Crystal, Space group, Case, Functional, Remark, Result
Mo3Al, No. 223, "free-standing [100] nanowire (d = 0.79 nm), 16 atoms per repeat, as Al4Mo12", RPBE on rescaled r²SCAN geometries, -, highest atom-resolved magnetic moment 0.28 μB; algebraically smallest magnetic moment on any atom (largest moment defined as positive) -0.04 μB; net magnetic moment per 16-atom cell (sum of atomic moments) 1.24 μB
La2Ir7, No. 166, -, r2SCAN, -, a (hexagonal axes) 5.371 Å; c-axis length of the hexagonal unit cell 39.526 Å
gaseous InFI, -, name: fluoroiodoindium, r²SCAN-D4//ωB97X-D3(BJ), not checked against measurements, vertical ionization potential 8.88 eV; adiabatic ionization energy (AIE) 8.14 eV; adiabatic electron affinity EA_ad 3.12 eV
4H-SiC, -, "interstitial B atom (B_i), net spin 1 μB at charge +2 and 0 μB at charge +1", DD-r²SCAN + one-dimensional multiphonon theory with HSE06 coupling, "other routes probably dominate; such values missed their lab check badly, and real capture can be far faster", "direct nonradiative multiphonon hole capture cross section at T = 300 K, initial charge state +1 5.1e-23 cm²"
a-Si3N4 surface bearing 4.3 NH2 groups and 4.3 NH groups per nm², -, "reaction N-H* + Hf(NMe2)4 → N-Hf(NMe2)3* + HNMe2 (Hf(NMe2)4 = tetrakis(dimethylamido)hafnium) at a full inhibitor layer of acetylacetone (enol) (bound by Hacac + NH2* → C5H7O2* + NH3; 3.4 per nm²), 1.16 nm² cell, gas at 10 Pa", transition-state theory on HSE06-D3(BJ)//r²SCAN+rVV10, "not checked against measurements; from a constrained structure, not a true saddle; its edge-sharing tetrahedra may be unusually reactive; one patch of a glass that a learned potential made; the slab has a lower form; with estimated vibrations", log10[k(250 °C)/s⁻¹] for the adsorbed precursor state reacting -44.6
native-oxide model for ruthenium consisting of a disordered RuO2 layer on Ru(0001) with 3.8 OH per square nanometre, -, "reaction O-H* + WF6 → O-WF5* + HF, 1.57 nm² cell", r²SCAN+rVV10, this method missed its lab check on barriers; a lower path may exist; includes a rearrangement of the surface; one patch of a glass that a learned potential made, Ea from the adsorbed state 1.10 eV
Zr3Al, No. 221, 0.2 at.% excess Zr, RPBE + transition-state theory with r²SCAN vibrations, the same calculation in r2SCAN missed its lab check on diffusion in compounds; leaves out a mechanism that could be faster; a lower path may exist, "Ea(Df.u., 300 °C) for net transport of whole formula units, non-tracer 3.66 eV; log10 of the mass-transport (not tracer) diffusion coefficient of whole formula units in cm²/s at 100 °C -49.8; log10 of the mass-transport (not tracer) diffusion coefficient of whole formula units in cm²/s at 300 °C -32.9; log10 of the mass-transport (not tracer) diffusion coefficient of whole formula units in cm²/s at 400 °C -27.9"
a-In–Ga–Zn–O with cation ratio In:Ga:Zn = 1:4:1, -, "H atom (neighbours Ga at 1.59 Å (which has 3 O), Ga at 1.92 Å (5 O); nearest O at 2.46 and 2.57 Å) at an O vacancy holding one H (charge 0; as H on metal; the missing O was bonded to 1 In and 3 Ga; nearest metals Ga at 1.8 Å, Ga at 2.0 Å, Ga at 2.4 Å, In at 2.5 Å and Ga at 3.3 Å)", LAK on r²SCAN geometries, not checked against measurements; a learned potential made the glass; this form is never the stable one in HSE06, isotropic part of the ¹H hyperfine tensor 0.5 MHz; ¹H A-tensor principal value (smallest by absolute value) -0.1 MHz; principal ¹H hyperfine coupling constant of intermediate magnitude -0.4 MHz; largest-magnitude principal value of the ¹H hyperfine tensor 2.1 MHz
"GaEt3 adsorbed on Ir(111), with a quarter layer of O in fcc hollows (2×2)", -, "coverage 0.98 per nm², intact", rev-vdW-DF2, "at best metastable, as a reacted form is lower in r2SCAN+rVV10", "shortest interfacial Ga-O bond, adsorbate Ga to substrate O 2.10 Å"
amorphous InGaZnO4 of low density (5.53 g/cm³), -, "In atom (bonded to 5 O; 2.46 Å from the defect) at an O vacancy (charge +2; the missing O was bonded to 1 In, 1 Ga and 2 Zn; nearest metals Ga at 2.4 Å, In at 2.5 Å, Zn at 2.5 Å, Zn at 2.8 Å and Ga at 3.2 Å)", HSE06 on r²SCAN geometries, "such values missed their lab check, which had only other elements; a learned potential made the glass", quadrupole coupling constant C_Q of ¹¹⁵In -405 MHz
"dimethylamine, (CH3)2NH, on the bare Rh (111) face", -, "coverage 1.01 per nm², intact", r²SCAN+rVV10, this method missed its lab check, "E_slab+ads − E_slab − E_ads,free -1.61 eV"
O vacancy holding two H in amorphous In-Ga-Zn oxide (In:Ga:Zn = 4:2:3), -, mean over sites, HSE06 (relaxed in HSE06), a learned potential made the glass; not checked against measurements; in r2SCAN it would probably ionise first at some sites, "minimum single-hop migration barrier of H among metal sites, q = 0 0.67 eV"
polar orthorhombic (Pca21) ZrO2 with Sc on 12.5% of the cation sites and Nb on 12.5% of the cation sites, -, "stress-free, one quasi-random Zr24Sc4Nb4O64 cell, uniform polarization reversal with the polar and spacer layers swapping roles", HSE06 on r²SCAN+rVV10 geometries, another path to the same state is lower, computed band gap Eg (at the transition state) 5.02 eV
substitutional nitrogen impurity (N_O) in amorphous In-Ga-Zn-O of composition In:Ga:Zn = 1:2:1, -, mean over sites, HSE06 (relaxed in HSE06), "a learned potential made the glass; not checked against measurements, and a related check on crystals missed", effective correlation energy U 0.05 eV
beta-Ga2O3, No. 12, "Sc at the Ga position (ScGa), octahedral Ga site, neutral, 1e20 defects/cm³, averaged over directions", HSE06 (partly with r²SCAN force constants) + T-matrix and Boltzmann transport, the same calculation in r2SCAN missed its lab check, lattice thermal conductivity (LTC) at T = 200 K 26.3 W m⁻¹ K⁻¹; lattice thermal conductivity (LTC) at T = 400 K 11.4 W m⁻¹ K⁻¹; lattice thermal conductivity (LTC) at T = 600 K 7.44 W m⁻¹ K⁻¹
wet chemical oxidation of the Si-Ge bond in SiGe (cluster model SiH3-GeH3) by aqueous H2O2, -, "3 further explicit waters, etchant at 1 mol/L, multistep oxidation", ωB97M-V/SMD//B3LYP-D4, "this method missed its lab check; in ωB97M-V/SMD it lies below a neighboring minimum, so is no barrier from that side", ΔG(separated reactants → TS1) for Si-O formation with 2 H transfers at 25 °C 101.7 kJ mol⁻¹